Compound, Symmetry, Case, Method, Remark, Result
c-boron monophosphide, -, F substituting for P (FP), DD-RSH-CAM, -, q_max (stable charge states) 1 e; lowest charge state that is stable -1 e
bare rutile SnO2(110), -, "ordered monolayer of the phosphonic acid C18H39O3P (R-PO(OH)2 → RPO3H* + H*, R = octadecyl, H* on a surface anion), molecular coverage 3.11 nm⁻², 2 per periodic cell", rev-vdW-DF2, "sensitive to the slab's thickness; a proton has passed between the heads, so the equation gives their average form", "number of gauche dihedrals in the tail chains 0 per cell; average number of bonds between adsorbate and surface, N_b 1.5 per molecule; avg. bond length, adsorbate O to substrate Sn 2.10 angstrom"
gas-phase dissociative electron attachment e⁻ + WO2H(OiPr) → WO2H + OiPr⁻, -, -, ωB97M-V//ωB97X-D3(BJ), not checked against measurements, thermodynamic threshold (T = 0 K) 3.39 eV
one Sn atom filling a single Nb vacancy 1.2 Å beneath the Si-terminated (10-12) facet of NbSi2, -, relaxed Sn position: off-site, rev-vdW-DF2, -, Δz of Sn from the topmost clean-surface atoms (positive outward) -0.11 angstrom; shift of Sn from its lattice site 1.17 angstrom; nearest Sn–Si separation 2.82 angstrom; nearest Sn–Nb separation 3.21 angstrom; Bader effective charge of Sn 0.27 e; largest atomic displacement in the host lattice 0.99 angstrom
an isolated pair of neutral Ni and Zr atoms, -, "lowest electronic state found, relative to the separate atoms", scalar-relativistic ωB97M-V, not checked against measurements, interaction energy at a separation of 2 Å -1.339 eV
single nitrogen vacancy near the interface of fully strained Al0.25Ga0.75N on (0001)-oriented GaN, -, "in Al0.25Ga0.75N, 3.5 Å from interface 1 (GaN (0001), Ga face, against Al0.25Ga0.75N), 1 Al + 3 Ga neighbours", TASK, one site in one model; one charge is only metastable; the same calculation in HSE06 missed its lab check, energy of the +2/+1 transition level relative to the valence-band edge of GaN -0.01 eV
"Si(OEt)4 adsorbed on bare cubic TaN(100), distorted", -, "coverage 0.65 × 10¹⁴ cm⁻², molecular state", r²SCAN+rVV10, "the thin slab distorts; the surface is metastable, as it has a lower form", "substrate deformation energy E_def,sub 0.42 eV; distortion energy of the adsorbate, E_dist,ads 3.77 eV; interaction energy of the strained adsorbate and surface in the distortion/interaction analysis -7.61 eV; non-local van der Waals contribution to the adsorption energy -1.04 eV"
Si2H6 on the hydroxylated (-111) facet of monoclinic-phase ZrO2 bearing 4.5 bridging OH nm⁻², -, "coverage 0.75 × 10¹⁴ cm⁻², molecular state", rev-vdW-DF2//r²SCAN+rVV10, not checked against measurements; a bond of the surface opens, adsorption energy (negative if bound) -0.54 eV
amorphous InGaZnO4 with a low mass density of 4.75 g cm⁻³, -, "O atom (bonded to 1 In, 1 Ga and 1 Zn; 2.31 Å from the defect) at interstitial H (charge +1; as a hydroxyl; nearest metals Zn at 2.4 Å, Ga at 2.5 Å, Ga at 2.6 Å, In at 2.8 Å and In at 3.0 Å)", DFT-r2SCAN, "not checked against measurements; a learned potential made the glass; includes a lasting rearrangement of the glass; without the cell's charged background, about 0.2 eV higher per unit of positive charge; with the core hole its sign may differ", "initial-state O 1s core-level shift (CLS) from the mean O binding energy in the defect-free film -0.13 eV; O 1s BE shift (initial state only, same atom, defective minus pristine) 0.19 eV"
orthorhombic TiSi2 (titanium disilicide), No. 70, "vacancy on the Ti sublattice (VTi), a < b < c", DFT-PBEsol, the same calculation in r2SCAN missed its lab check on diffusion in compounds, "energy barrier for migration in the a direction, E_m 3.83 eV; sum of defect formation energy and migration barrier along a, stoichiometric crystal at 300 °C 6.36 eV; E_m along b 3.83 eV; total diffusion barrier along the b axis including defect formation, at stoichiometry and 300 °C 6.36 eV; migration energy along the c axis 3.83 eV; defect formation energy plus migration barrier along the c axis, stoichiometric crystal at 300 °C 6.36 eV"
intermediate of the gas-phase protolysis Ir(acac)(cod) + HI → Ir(cod)I + Hacac, -, "singlet, whose only reacting bonds are the old Ir-O and the new Ir-I, off the path; Hacac: acetylacetone (enol), acac: acetylacetonate, cod: 1,5-cyclooctadiene", PW6B95-D3(BJ)//ωB97X-D3(BJ), not checked against measurements, enthalpy at 298 K with respect to the infinitely separated reactants -82.5 kJ/mol
lone Au adatom on free-standing phosphorene-like (puckered) monolayer SnSe, -, -, DFT-HSE06, "such sites, shapes and spins missed their lab check", "height of the Au atom above the outermost atomic plane (q = 0) 1.31 angstrom; net atomic charge of Au from Bader analysis, charge state 0 -0.35 e; net spin magnetic moment (q = -1) 0.0 μ_B; nearest-neighbor Au–Sn distance in charge state -1 2.81 angstrom; height of the Au atom above the outermost atomic plane (q = -1) 2.24 angstrom; net atomic charge of Au from Bader analysis, charge state -1 -0.58 e"
an isolated pair of neutral Ba and La atoms, -, "lowest electronic state found, head-on collision, by centre-of-mass energy", scalar-relativistic MP2, not checked against measurements, distance of closest approach at 1 eV 2.485 angstrom; distance of closest approach at 3 eV 2.283 angstrom; distance of closest approach at 10 eV 2.006 angstrom; distance of closest approach at 30 eV 1.715 angstrom; distance of closest approach at 100 eV 1.370 angstrom; distance of closest approach at 300 eV 1.041 angstrom
the gas-phase silylation GeCl4 + Si2H6 → GeCl3SiH3 + SiH3Cl, -, -, ωB97X-D3(BJ), -, "d(Ge–Si) of the new bond in the first product 2.36 angstrom; MBO(Ge–Si) for the new bond in the first product 0.87; Hirshfeld charge of Ge in the first product 0.32 e; length of the newly formed Si–Cl bond in the second product 2.05 angstrom; Si-Cl Mayer BO (bond formed, product 2) 1.13; Hirshfeld charge of the silicon atom in the second product 0.34 e"
one H2 molecule on free-standing monolayer 1H-MoS2 with one Mo vacancy, -, in its physisorption well, HSE06-D3(BJ) on r²SCAN+rVV10 geometries, the molecule can also react with the sheet, theoretical gap between the highest occupied and lowest unoccupied states at Γ for a sheet supercell of 80 atoms 0.90 eV
"Zr-substituted HfO2 (monoclinic, P21/c) with a Zr cation fraction of 25%", -, "unstressed, disorder represented by a single Hf24Zr8O64 quasirandom cell", DFT-PBEsol, -, "⟨ε^S⟩, static relative permittivity 18.8; lowest principal low-frequency permittivity at constant strain, electronic plus ionic 15.4; median principal value of the static relative permittivity tensor, constant strain 19.4; largest principal static relative permittivity ε^S 21.6"